DFT results

[rVV10] ZrHfSe2Te2 (space group No. 10): calculated bandgap energy = 0.00 eV
[HSE06 hybrid DFT] tantalum chromium aluminum carbide (TaCr3Al2C2) (space group No. 156): atomic volume = 11.6 Å3/atom
[DFT (PBEsol)] CrGeO4 (space group P-421m): electronic DOS in a window of about ±0.4 eV centered on the Fermi energy = 0.208 states/eV per atom, degree of spin polarisation around EF = 99.56 %, highest spin moment of any atom = 1.995 μB
[vdW-DF3-opt1] NbWMoS6 (space group P3m1): atomic volume = 17.9 Å3/atom
[DFT (PBEsol)] Ti5Si (space group R32), at 5 GPa: atomic volume = 15.2 Å3/atom
[vdW-DF3-opt2] tantalum molybdenum nitride (TaMoN) (space group No. 129), ε_[001] = +2%, uniaxial: electronic DOS in a window of about ±0.2 eV centered on the Fermi energy = 0.264 states/eV per atom
[PET-OMat-S (machine-learned potential)] ruthenium palladium phosphide (RuPdP) (space group No. 216): atomic volume = 14.6 Å3/atom
[r2SCAN meta-GGA] W2Co3PtNi2 (space group Pmm2): electronic DOS in a window of about ±0.2 eV centered on the Fermi energy = 0.729 states/eV per atom, Hill-averaged shear modulus GH = 116.2 GPa, Young's modulus E in the Hill approximation = 307.6 GPa, VRH Poisson's ratio = 0.323, longitudinal sound velocity vl (polycrystalline) = 5.502 km s⁻¹, isotropic aggregate VS = 2.814 km s⁻¹
[r2SCAN meta-GGA] strontium lithium germanide (SrLi4Ge3) (space group No. 123): stiffness matrix element C33 = 45.45 GPa, stiffness matrix element C44 = 21.10 GPa, VRH Poisson's ratio = 0.239, longitudinal sound velocity vl (polycrystalline) = 4.173 km s⁻¹, isotropic aggregate VS = 2.443 km s⁻¹, Debye temperature (elastic) = 292.4 K
[HSE06 hybrid DFT] magnesium lead tin sulfide (MgPb3Sn2S6) (space group No. 156): formation energy = -0.61 eV per atom
[HSE06 hybrid DFT] Ge6SnSi3C6 (space group No. 6), biaxial ε∥ = +2%, (001) plane: calculated bandgap energy = 0.78 eV
[r2SCAN+D3(BJ)] C6F8O4 (space group P-1), at 3 GPa (remark: doubtful): electron band mass = 4.89 m_e
[DFT (PBEsol)] Ag2CdGeSSe3 (space group No. 8): formation energy = -0.28 eV per atom
[SevenNet-0 (machine-learned potential)] titanium cobalt nickel silicide (Ti3Co2NiSi3) (space group No. 8): Hill-averaged shear modulus GH = 37.64 GPa, Young's modulus E in the Hill approximation = 104.7 GPa, VRH Poisson's ratio = 0.391, longitudinal sound velocity vl (polycrystalline) = 6.415 km s⁻¹, isotropic aggregate VS = 2.717 km s⁻¹, Debye temperature (elastic) = 373.9 K
[HSE06 hybrid DFT] Au-Pb compound Au2Pb (space group No. 225): calculated bandgap energy = 0.00 eV [experiment: Au2Pb (Fd-3m): band gap = 0 eV (a metal, no gap)]
[EAM (force field)] Pd-Fe compound Pd3Fe (space group No. 194): atomic volume = 14.1 Å3/atom